First-principles data

When an ordered monolayer of the phosphonic acid C18H39O3P (R-PO(OH)2 → RPO3* + H2, R = octadecyl) on bare Cu(100) (4.51 molecules per nm², 2 per cell) is calculated with rev-vdW-DF2, the n(gauche) for the tail bonds is 0 per cell, the mean number of surface anchoring bonds is 4 per molecule and the average O–Cu bond length (molecule–surface) is 1.98 Å.